DFT results

| Formula | Case | Method | Remark | Result |
|---|---|---|---|---|
| hydroxylated (001) face of anatase-phase TiO₂ bearing 4.7 terminal OH groups per square nanometer | Ti atom (in C4H11O3Ti; bonded to 3 O, and to 2 O of the surface) of the adsorbed product of the step O-Ti(OEt)3* + H2O → O-Ti(OH)(OEt)2* + EtOH (earlier: Ti(OEt)4 monomer binds at O-H and loses OEt as EtOH), areal coverage of 0.78 per square nanometer | HSE06 ΔSCF on r²SCAN+rVV10 geometries | not checked against measurements; the real surface's full reconstruction is left out; the product may have lower forms; less sure for a transition metal in a compound | core-level Ti 2p3/2 binding-energy shift (relative to Ti bonded to 4 O in gaseous Ti(OEt)4) 0.39 eV |
| pristine C54 TiSi₂(001) | surface Ti atom (bonded to 8 Si, and to Cl and Si of the adsorbate; level with the adsorbate-free surface's top heavy atom; one of 2 alike) beside intact adsorbed SiCl2, areal coverage of 0.64 per square nanometer | PBEsol ΔSCF on r²SCAN+rVV10 geometries | its lab check passed, but had no case like this; the thin slab distorts; the surface is metastable, as it has a lower form; at best metastable, as a reacted form is lower | Ti 2p3/2 core-level shift with respect to the substrate line 0.46 eV |
| clean (100)-oriented TiN surface | surface Ti atom (bonded to 5 N, and to Br of the adsorbate; 0.1 Å above the adsorbate-free surface's top heavy atom; one of 2 alike) beside reacted Br2 (split into 2 × Br (on Ti)), areal coverage of 0.86 per square nanometer | r²SCAN ΔSCF on r²SCAN+rVV10 geometries | its lab check passed, but had no case like this; other products may be lower | Ti 2p3/2 core-level shift with respect to the substrate line 0.49 eV; initial-state part of BE(Ti 2p3/2) − BE(substrate Ti 2p3/2) 0.59 eV; Ti 2p3/2 XPS shift due to final-state effects, measured from the substrate's own peak -0.10 eV |